Calculated properties

According to r2SCAN meta-GGA, diffusion of the pair of substitutional Ag and a vacancy on Si sites along the (211) twin boundary in C11b WSi2 (remark: not checked against measurements; may be too low, as the bulk's cell is small) has a segregation energy from the same defect in bulk WSi2 (negative if bound) of -2.89 eV. At the r²SCAN ΔSCF on r²SCAN+rVV10 geometries level, a C atom (in C8H20N2OTa; bonded to N and 3 C) of the adsorbed product of the step O-Ta(NtBu)(NEt2)2* + H2O → O-Ta(NtBu)(NEt2)(OH)* + HNEt2 (earlier: Ta(NtBu)(NEt2)3 binds at O-H and loses NEt2 as HNEt2) on hydroxylated hexagonal La2O3(0001) (10.0 OH/nm²) (at a coverage of 0.83/nm²) (remark: its lab check passed, but had no case like this; one of several forms of this termination; the surface is metastable, as it has a lower form; the product may have lower forms; a little less sure, as it converged slowly) shows a core-level C 1s binding energy (from the vacuum level of the adsorbate-free surface, calibrated to one measured line) of 289.49 eV. At the HSE06 ΔSCF on r²SCAN+rVV10 geometries level, a C atom (in C7H9MgO3; bonded to H and 2 C; C-C 1.37 to 1.50 Å) of the adsorbed product of the step O-Mg(EtCp)* + O3 → O-Mg(EtCpO3)* (earlier: Mg(EtCp)2 binds at O-H and loses EtCp as EtCpH) on α-cristobalite SiO2(101) with 4.9 single silanols per nm² (coverage 0.61 per nm²) (remark: its lab check passed, but had no case like this; the product may have lower forms) shows a core-level C 1s binding energy (from the vacuum level of the adsorbate-free surface, calibrated to one measured line) of 289.01 eV. According to r²SCAN on r²SCAN+rVV10 geometries, a surface O atom (bonded to 2 Ga, and to Al of the adsorbate; 0.4 Å above the adsorbate-free surface's top heavy atom) beside reacted AlCl3 (split into AlCl2 (on Ga and O) and Cl (on Ga)) on bare (010) β-Ga2O3 (at a coverage of 0.73/nm²) (remark: the surface is metastable, as it has a lower form; other products may be lower) has a Bader charge of O (ground state) of -1.40 e and a Bader charge of O (with the core hole, counting its charge) of -0.85 e. At the HSE06 on r²SCAN geometries level, an O atom (bonded to 2 In and 1 Zn; 3.95 Å from the defect) at an O vacancy with one H 3.7 Å away (charge -1; as H on metal; the missing O was bonded to 1 In, 1 Ga and 1 Zn; the metals nearest to the vacant site are In at 2.2 Å, In at 2.6 Å, Ga at 3.3 Å, Zn at 3.6 Å and Ga at 3.8 Å) in amorphous In-Ga-Zn-O (In:Ga:Zn = 2:1:1) (remark: such values missed their lab check; a learned potential made the glass; it may ionize in a larger cell; metals trap two of the electrons, and in HSE06 such forms are almost never as stable as charge +1; includes a lasting rearrangement of the glass) shows a quadrupole coupling C_Q of ¹⁷O of 5.17 MHz. According to DD-PBE0 on HSE06 geometries, the C_O–Ti_Hf pair in orthorhombic HfO2 (hafnia) in No. 29 (charge -1, spin 1/2, on the O site with 3 Hf at a mean 2.10 Å, about C1 symmetry, nucleus: C with 1 Ti at 1.89 Å and 2 Hf at 2.24 to 2.25 Å, part of the defect and with the most spin) (remark: this charge is never the stable one; the electron may be partly the host's own) has an isotropic ¹³C hyperfine coupling a of 35.0 MHz, an axial ¹³C hyperfine coupling b (A∥ = a + 2b) of 52.1 MHz and a net spin on the atom (in its Voronoi cell) of 0.667 electrons. At the LC-ωPBE-D3(BJ)/SMD//B3LYP-D4 level, the aqueous oxidation of the Si-B bond of SiH2(OH)-BH3⁻ (a cluster model of boron-doped silicon) by H2O2 with HCl (3 further explicit waters, etchant at 1 mol/L, its parts already together, one-step oxidation) (remark: this method missed its lab check; the change with temperature is unreliable; another of the molecules may react from a side branch more easily; a lower path may exist) shows a log10 of the Eyring rate per bond in s⁻¹ (80 °C, 1 mol/L of preassociated etchant) of -8.0. At the RPBE//rev-vdW-DF2 level, the reaction 2 Ru(Me-amd)2(CO)2(g) + Si3H8(g) → Ru2Si3(s) + 4 CH3NCCH2(g) + 4 HCN(g) + 4 CO(g) + 10 H2(g) (Me-amd: N,N'-dimethylacetamidinate) (remark: this method missed its lab check, putting depositions too far uphill) shows an electronic reaction energy of 11.49 eV, a reaction free energy with each gas at 1 bar (200 °C) of -3.28 eV, a reaction free energy with each gas at 1 bar (300 °C) of -5.86 eV and a reaction free energy with each gas at 1 bar (400 °C) of -8.46 eV. At the r²SCAN+rVV10 level, zinc blende AlN with Be on 12.5% of the cation sites and Ge on 12.5% of the cation sites (stress-free, one quasi-random Al36Be6Ge6N48 cell) shows a mean Bader charge of Al of 2.49 e, a mean Bader charge of Ge of 2.04 e, a mean Bader charge of Be of 1.73 e and a mean Bader charge of N of -2.34 e. At the HSE06 hybrid DFT level, the B_Ga–Mn_Ga pair in GaN (gallium nitride) (+1 charge state, S = 3/2, symmetry close to C1) shows a net spin on all the B atoms of 0.02 electrons, a net spin on all the Ga atoms of 0.09 electrons, a net spin on all the Mn atoms of 3.17 electrons and a net spin on all the N atoms of -0.27 electrons. At the optB88-vdW//rev-vdW-DF2 level, the reaction MoCp(CO)2(NO)* → MoCp(CO)2* + NO* on Mo(321) precovered with 1.8 (Cp) per nm² (1.67 nm² cell) (remark: the same calculation in rev-vdW-DF2 missed its lab check on clean surfaces' barriers; an adsorbed state may be short-lived; the saddle has no imaginary mode on a rigid slab) shows an activation barrier from the adsorbed reactant of 0.94 eV. According to r²SCAN-D4/SMD//B3LYP-D4, the Si–N bond-breaking reaction between H3PO4 and SiF3-NHSi(NH2)3 (silicon nitride in the cluster approximation) under aqueous conditions (1 M etchant, 3 more waters treated explicitly, associative channel, distinct from the lowest-lying path found) (remark: this method missed its lab check; ωB97M-V's Si-N barriers are far below those from measured etch rates) has a Gibbs energy barrier at 25 °C (largest rise from the reactants or any minimum reached first) of 42.9 kJ/mol. According to HSE06-D3(BJ)//r²SCAN+rVV10, the reaction Al(CH3)2* → AlCH3* + CH3* (decomposition of an adsorbed fragment; the group's CH3 moves to a surface In atom that is bonded to its site, and its Al atom bonds to a surface P atom that is two bonds from its site) at two bonded surface atoms (In-CH3 and P-Al(CH3)2) on otherwise uncovered (110) surface of InP (1.47 nm² surface cell) (remark: not checked against measurements; the initial surface has a lower form; the surface rearranged as it relaxed) has a reaction energy of 0.19 eV. According to PBE0-D3(BJ) on r²SCAN+rVV10 geometries, the reaction Si-CH3 + H2S → Si-SH + CH4 of one molecule with one Si-CH3 bond in Si22C22O33H66 supercell representing low-k OSG (SiCOH) with one terminal methyl per Si (one typical bond, r = 1.85 Å, θ(Si–C–X) = 110°/111°/112°, nearest neighbors of attacked Si: 3 O and 1 C, of leaving C: 3 H and 1 Si) (remark: the same calculation in r2SCAN+rVV10 missed its lab check on reaction energies; the glass is a bond-switching model) has a reaction energy (from the free gas and the empty glass, with the by-product removed to the gas, negative if favourable) of -0.73 eV. At the HSE06 hybrid DFT level, a near-interface O vacancy with 2 N substituted for 2 O beside it, for amorphous Al2O3 on amorphous In3GaZn2O8 (0.4 Å into the a-In3GaZn2O8 from interface 1) (remark: one site in one model; a metastable level; the glass itself may hold the carrier; involves a charge at which two N have bonded as N2 or its anion; includes a wider rearrangement of the stack; an unsure charge correction; this method missed its lab check) shows a transition level above valence band of amorphous In3GaZn2O8 (+5/+4) of 1.98 eV. At the GGA-PBEsol level, diffusion of Y-site Hf via Y vacancies in cubic yttria (path: the lowest for long-range travel, charge -2) (remark: a rival form or path lies close; not checked against measurements) shows a migration volume (positive if pressure raises the barrier) of 6.3 Å³, a slope of the migration barrier with tensile biaxial strain in the (001) plane (minimum over orientations) of -253 meV/%, a slope of the migration barrier with tensile biaxial strain in the (001) plane (maximum over orientations) of 73 meV/%, a slope of the migration barrier with tensile strain under uniaxial stress along [110] (minimum over orientations) of -148 meV/% and a slope of the migration barrier with tensile strain under uniaxial stress along [110] (maximum over orientations) of 51 meV/%. According to harmonic transition-state theory on RPBE//rev-vdW-DF2, the reaction HCO* → CO* + H* on Si-terminated ZrSi2(021) (axes c < a < b) has a log10 of the forward rate constant in s⁻¹ (200 °C) of 2.9, a log10 of the forward rate constant in s⁻¹ (300 °C) of 4.7, a log10 of the forward rate constant in s⁻¹ (400 °C) of 5.9 and a log10 of the backward rate constant in s⁻¹ (300 °C, per site at unit coverages) of 1.3. At the HSE06 (relaxed in HSE06) level, H interstitial in amorphous In-Sn-Zn-O (In:Sn:Zn = 3:1:2) (mean of the samples) (remark: a learned potential made the glass; the activation energy is too high, to judge by measurements on In-Ga-Zn oxides) shows a long-range migration barrier from the deepest site (charge +1) of 1.18 eV. At the r2SCAN meta-GGA level, V in solid solution in cubic NbC (niobium monocarbide) in No. 225 (chemical-potential range limited by precipitation of the pure elements or by vacancies forming spontaneously, without other compounds as competing phases) (remark: this method missed its lab check; this route is in doubt) shows an equilibrium activation energy of diffusion by Nb vacancies, from its most stable site (Nb-rich) of 7.53 eV and an equilibrium activation energy of diffusion by Nb vacancies, from its most stable site (C-rich) of 7.47 eV. At the r2SCAN meta-GGA level, Re diffusing interstitially in hexagonal WC (tungsten carbide) in No. 187 shows a Bader charge of Re (at the transition state) of 0.00 e, a magnetic moment of Re (at the transition state) of 0 μB, a relaxation volume (at the transition state) of 20.4 Å³, a shortest Re-C distance (at the transition state) of 2.13 Å and a shortest Re-W distance (at the transition state) of 2.28 Å. According to r2SCAN meta-GGA, an O atom (bonded to 1 Ga and 2 Zn; to 1 In, 1 Ga and 1 Zn without the defect; 2.71 Å from the defect) at interstitial H (charge -1; as a hydroxyl; nearest metals Zn at 2.3 Å, Zn at 2.4 Å, In at 2.5 Å, Zn at 2.7 Å and Ga at 2.8 Å) in amorphous In-Ga-Zn-O (In:Ga:Zn = 5:1:3) (remark: not checked against measurements; a learned potential made the glass; the structure isn't a minimum in HSE06; it may ionize in a larger cell; metals trap two of the electrons, and in HSE06 such forms are almost never as stable as charge +1; includes a lasting rearrangement of the glass; without the cell's charged background, about 0.2 eV higher per unit of positive charge; with the core hole its sign may differ) has an initial-state O 1s binding-energy shift (relative to its element's mean in the defect-free film) of -0.69 eV and an initial-state O 1s binding-energy shift (relative to the same atom without the defect) of -0.31 eV. At the PBEsol (partly with r²SCAN force constants) + T-matrix and Boltzmann transport level, As on O's site in bixbyite In2O3 in Ia-3 (charge +3, As relaxed off the site, like an interstitial beside a vacancy, no free-carrier scattering, 1e20 defects/cm³) (remark: the same calculation in r2SCAN missed its lab check on dopants that give free carriers; the defect's scattering is probably a little low) shows a lattice thermal conductivity at 300 K (with only the defect's force-constant change) of 7.17 W/(m K). According to ωB97M-V//ωB97X-D3(BJ), the pre-reaction complex for the gas-phase abstraction reaction Ga(C2H5)3 + Br → Ga(C2H4)(C2H5)2 + HBr (S = 1/2) (remark: not checked against measurements) has an enthalpy at 298 K relative to the separated reactants of -144.2 kJ/mol. According to r2SCAN meta-GGA, zinc blende Zn0.67Mg0.33O with Zr on 2.08% of the cation sites and compensating vacancies on 2.08% of the cation sites (stress-free, one quasi-random Zn30Mg16ZrO48 cell) (remark: not checked against measurements) has a lattice constant a of 4.567 Å. At the r²SCAN+rVV10 level, the etch step (*Si)2(*SiF)SiF + F2(g) → (*Si)(*SiF)SiF2 + *SiF (F2 breaking the Si-Si back bond; biaxially strained by -2%) on fluorine-passivated Si(100)-2×1 surface with one fluorine atom on each dimer atom (1.14 nm² surface cell) (remark: not checked against measurements) shows a reaction energy (from the separated reactants to the product) of -7.09 eV. According to rev-vdW-DF2, the reaction 5 Al(CH3CH(CH2)CH3)3(g) + Ti(N(CH3)2)2Cl2(g) → Al3Ti(s) + 2 AlCl(g) + 15 CH3C(CH2)CH3(g) + 2 CH3NCH2(g) + 17/2 H2(g) (remark: this method missed its lab check, putting depositions too far uphill) has an electronic reaction energy of 15.72 eV, a reaction free energy with each gas at 1 bar (200 °C) of -1.82 eV, a reaction free energy with each gas at 1 bar (300 °C) of -4.92 eV and a reaction free energy with each gas at 1 bar (400 °C) of -8.04 eV. At the r²SCAN+rVV10 level, the perovskite compound CaZrO3 ((001) thin film at a biaxial misfit strain of 0%, Pnma symmetry, a ≤ b in pseudocubic notation) (remark: this method missed its lab check; r2SCAN+rVV10 missed a lab check of how strain shifts anatase's soft mode) shows a soft-mode frequency along a of 125 cm-1, a soft-mode frequency along c of 125 cm-1, a soft-mode share of the ionic permittivity along a of 0.11 and a soft-mode share of the ionic permittivity along c of 0.12. According to a mean-field microkinetic model on rev-vdW-DF2 (worse than guessing on published processes), thermal atomic layer deposition of HfSi on Si-terminated HfSi(210) (cell setting b < c < a) using HfBr4 followed by SiHCl3 and then H2 (doses: 10 Pa for 2 s then 100 Pa for 10 s then 100 Pa for 10 s, with 5 s purges) (remark: this model missed its lab check; some by-products' volatility is assumed; no growth of HfSi; that may be false, as this functional puts deposition too far uphill; not yet steady) has a net Hf growth per cycle (100 °C) of 0.00 atoms/nm² and a net Si growth per cycle (100 °C) of 0.0087 atoms/nm². At the HSE06 (partly with r²SCAN force constants) + T-matrix and Boltzmann transport level, a C_O center in ZnO (zinc oxide) (q = +4, C relaxed off-site to a vacancy–interstitial-like geometry, no electron–phonon scattering, defect density 1e20 cm⁻³, isotropic average) (remark: the same calculation in r2SCAN missed its lab check on dopants that give free carriers; the defect's scattering is probably a little low; from a small supercell, whose images affect the defect strongly; rough, as an atom is too loosely held to be harmonic; the force constants are rough) shows a lattice thermal conductivity at 300 K (with only the defect's force-constant change) of 16.4 W/(m K). According to HSE06 on r²SCAN geometries, 4H-SiC (P63mc) with Pb on 6.25% of the C sites (3.0×10²¹ cm⁻³) (periodic array of neutral dopants, site beside 4 Si (hexagonal), at the undoped r2SCAN lattice, site symmetry 3m, no spin-orbit coupling) (remark: not checked against measurements; the structure may be peculiar to so small a cell; another form is close in energy, and other methods may prefer it; the doped cell is a semimetal) has a calculated mean energy of the second-lowest Pb p level in the gap (above the valence band edge) of 3.34 eV, a calculated bottom of the second-lowest Pb p level in the gap (above the valence band edge) of 3.32 eV, a calculated top of the second-lowest Pb p level in the gap (above the valence band edge) of 3.38 eV, a filling of the second-lowest Pb p level in the gap of 0.0 % and a share on Pb of the second-lowest Pb p level in the gap of 39 %. At the optB88-vdW//rev-vdW-DF2 level, the surface step SiH3CH3* → CH3* + SiH3* on Si-terminated C54-TiSi2(111) with a preadsorbed C6H6 coverage of 1.7 nm⁻² (surface cell area 1.82 nm²) (remark: the same calculation in rev-vdW-DF2 missed its lab check on clean surfaces' barriers) shows a reverse activation barrier from the separately adsorbed products of 0.75 eV and an energy of the transition state relative to the gas-phase reactant of 0.38 eV. At the DD-PBE0 on HSE06 geometries level, the Ga_Zr–N_O pair in monoclinic zirconium dioxide (charge +1, spin 1/2, on the O site with 3 Zr at a mean 2.09 Å, about C1 symmetry, nucleus: Zr with 7 O at 2.02 to 2.37 Å, 3.29 Å from the atom with the most spin) (remark: this charge is never the stable one; the isotropic part is numerically unsure by about 3 MHz; the isotropic part lacks core polarization) shows an isotropic ⁹¹Zr hyperfine coupling a of -8.74 MHz.